Computed values

Cu1 Ga1 S1 Se1(11-20) surface (space group P3m1, #156), t_film = 5.8 Å by GGA-PBEsol → mean NN distance 2.311 Å, distance between the top and bottom atomic planes of the slab 4.597 Å, shortest interatomic distance 2.264 Å
B1 rubidium chloride(001) surface, t_film = 6.7 Å by r²SCAN → mean NN distance 3.253 Å, distance between the top and bottom atomic planes of the slab 3.254 Å, shortest interatomic distance 3.253 Å
PdNiSi4 (space group R-3m), (11-20) surface, 5.9 Å film by GGA-PBEsol → mean NN distance 2.350 Å, distance between the top and bottom atomic planes of the slab 4.190 Å, shortest interatomic distance 2.296 Å
C2 Nb1 V1(11-20) surface (space group P-6m2, #187), t_film = 5.9 Å by GGA-PBEsol → mean NN distance 1.990 Å, distance between the top and bottom atomic planes of the slab 4.396 Å, shortest interatomic distance 1.897 Å
Ge1 Sb4 Se8 Sn1, two-dimensional (2D) nanosheet by GGA-PBEsol → mean NN distance 2.788 Å, thickness between the outermost atoms 10.20 Å, unit cell dimension a 4.008 Å, b-axis length 6.965 Å, mean bond length at the Se site for 3-fold coordination 2.819 Å
wurtzite magnesium telluride(11-20) surface (space group P63mc, #186), t_film = 9.1 Å by GGA-PBEsol → mean NN distance 2.739 Å, distance between the top and bottom atomic planes of the slab 7.268 Å, shortest interatomic distance 2.718 Å
Al2 Cu1(100) surface (space group C2/m, #12), t_film = 4.0 Å by GGA-PBEsol → mean NN distance 2.519 Å, distance between the top and bottom atomic planes of the slab 3.542 Å, shortest interatomic distance 2.502 Å
Cd1 O2 Zn1(100) surface (space group Pmn21, #31), t_film = 5.1 Å by GGA-PBEsol → mean NN distance 1.962 Å, distance between the top and bottom atomic planes of the slab 3.589 Å, shortest interatomic distance 1.872 Å
Be3 O4 Zn1(010) surface (space group Amm2, #38), t_film = 10.2 Å by GGA-PBE → mean NN distance 1.627 Å, distance between the top and bottom atomic planes of the slab 9.070 Å, shortest interatomic distance 1.507 Å
ScCuP2 (space group P4/nmm), (100) surface, 5.4 Å film by GGA-PBE → mean NN distance 2.445 Å, distance between the top and bottom atomic planes of the slab 4.009 Å, shortest interatomic distance 2.252 Å
Mg2SnBr6 (space group C2/m), sheet, 2 layers by PBE+D3(BJ) → mean NN distance 2.714 Å, thickness between the outermost atoms 9.744 Å, average interlayer spacing 6.365 Å
Ga2 In1 N3(010) surface (space group Cm, #8), t_film = 10.0 Å by GGA-PBE → mean NN distance 1.965 Å, distance between the top and bottom atomic planes of the slab 8.416 Å, shortest interatomic distance 1.866 Å
In2 P2 Sr1(11-20) surface (space group P63/mmc, #194), t_film = 6.2 Å by GGA-PBE → mean NN distance 2.629 Å, distance between the top and bottom atomic planes of the slab 4.307 Å, shortest interatomic distance 2.476 Å
Ge2 Hf1 Si2 Ti1(100) surface (space group C2, #5), t_film = 8.7 Å by GGA-PBEsol → mean NN distance 2.567 Å, distance between the top and bottom atomic planes of the slab 6.714 Å, shortest interatomic distance 2.427 Å
Co1 Fe3 Ni2(110) surface (space group Pmmm, #47), t_film = 8.2 Å by GGA-PBE → mean NN distance 2.470 Å, distance between the top and bottom atomic planes of the slab 6.176 Å, shortest interatomic distance 2.455 Å
Mg2 Pt1 Si1, film with its surfaces parallel to the (10-10) planes, around 7 Å in thickness, indices relative to the ordered structure's axes, outermost Mg exchanged for In by GGA-PBEsol → mean NN distance 2.556 Å, thickness between the outermost atoms 6.931 Å, distance from a substituent to the closest unsubstituted atom of the slab 2.806 Å
ruthenium(001) surface (space group Fm-3m, #225), t_film = 3.8 Å by GGA-PBE → mean NN distance 2.517 Å, distance between the top and bottom atomic planes of the slab 1.646 Å, shortest interatomic distance 2.517 Å
Si4 Ti1 V1(110) surface (space group F222, #22), t_film = 4.1 Å by GGA-PBE → mean NN distance 2.497 Å, distance between the top and bottom atomic planes of the slab 2.350 Å, shortest interatomic distance 2.445 Å
α-PbO2-type germanium dioxide(100) surface, t_film = 6.5 Å by r²SCAN → mean NN distance 1.823 Å, distance between the top and bottom atomic planes of the slab 6.300 Å, shortest interatomic distance 1.765 Å
S2 Te4 W3, two-dimensional (2D) nanosheet by GGA-PBEsol → mean NN distance 2.536 Å, thickness between the outermost atoms 3.892 Å, unit cell dimension a 5.822 Å, mean bond length at the Te site for 3-fold coordination 2.715 Å, mean bond length at the S site for 3-fold coordination 2.393 Å
As4 C1 Zr4(100) surface (space group I4/mmm, #139), t_film = 9.3 Å by GGA-PBEsol → mean NN distance 2.448 Å, distance between the top and bottom atomic planes of the slab 7.896 Å, shortest interatomic distance 2.035 Å
Cd1 Se2 Zn1(11-20) surface (space group P3m1, #156), t_film = 6.2 Å by GGA-PBEsol → mean NN distance 2.449 Å, distance between the top and bottom atomic planes of the slab 4.623 Å, shortest interatomic distance 2.372 Å
Ni1 Pd1 Si2(100) surface (space group Pmn21, #31), t_film = 6.8 Å by GGA-PBEsol → mean NN distance 2.285 Å, distance between the top and bottom atomic planes of the slab 5.004 Å, shortest interatomic distance 2.214 Å
Hf1 O4 Sn1(100) surface (space group Cmmm, #65), t_film = 13.7 Å by GGA-PBE → mean NN distance 2.037 Å, distance between the top and bottom atomic planes of the slab 13.03 Å, shortest interatomic distance 1.965 Å